compound	space group	case	theory	work function φ [eV]
In2Au2Sn	P21/m	(010) surface, 9.4 Å film	BEEF-vdW	4.49
Ca₄Pd₂N	I4/mmm	(100) facet, film 11.7 angstroms in thickness	HSE03	2.69